r²SCAN predicts that monoclinic MoZn4In8Sn3P15O (Pm) has a calculated band gap of 0.00 eV.
r²SCAN+U predicts that cubic Rb2NaCeF6 (Fm-3m) has a calculated band gap of 2.35 eV.
r²SCAN gives CaRhH3 (Pm-3m) a calculated band gap of 0.00 eV.
HSE gives trigonal MgPtMoO6 (P312) a calculated band gap of 2.63 eV.
HSE predicts that hexagonal GeMo3O8 (P63mc) has a calculated band gap of 3.14 eV.
HSE06+D3 predicts that orthorhombic Li2CdSiSe4 (Pmn21) has a calculated band gap of 3.17 eV.
HSE predicts that trigonal Ca6Sc2O9 (P-3m1) has a calculated band gap of 5.29 eV.
HSE gives orthorhombic IrSi2 (Cmce) a calculated band gap of 0.00 eV.
HSE predicts that tetragonal LiYAlPN4 (I-4) has a calculated band gap of 4.66 eV.
HSE gives Ca2LaCd2Ge2O8(AsO4) (I41/acd) a calculated band gap of 3.80 eV.
r²SCAN gives ε-Fe2N-type divanadium carbide a calculated band gap of 0.00 eV. When VC0.5 (alloy, orthorhombic, Pbcn) is measured, the band gap is 0 eV (a metal, no gap).
HSE gives orthorhombic LuTeBr (Pmmn) a calculated band gap of 2.16 eV.
r²SCAN gives hexagonal Ir2B3 (P63/mmc) a calculated band gap of 0.00 eV.
HSE predicts that hexagonal Ge2TeSe (P63mc) has a calculated band gap of 0.40 eV.
r²SCAN gives Y3PON4 (I4/mcm) a calculated band gap of 1.99 eV.
HSE predicts that orthorhombic Ba8SnO6 (Cmcm) has a calculated band gap of 0.00 eV.
HSE gives monoclinic Mg2AuI5 (C2/m) a calculated band gap of 3.48 eV.
HSE predicts that orthorhombic Ba6Al2Te3O18 (Immm) has a calculated band gap of 3.26 eV.
HSE predicts that monoclinic Ag2MgSn2Cl8 (C2/m) has a calculated band gap of 4.10 eV.
r²SCANh gives triclinic Ca16La7AlSb8O48 (P1) a calculated band gap of 4.51 eV.
r²SCAN gives cubic NaCu3O4 (Pm-3n) a calculated band gap of 0.00 eV.
HSE gives triclinic YIn7Ge7O24(CO4) (P1) a calculated band gap of 3.73 eV.
r²SCAN predicts that orthorhombic Co3Sn2 (Pnma) has a calculated band gap of 0.00 eV.
HSE predicts that orthorhombic Cs3VO3(O2) (P212121) has a calculated band gap of 4.85 eV.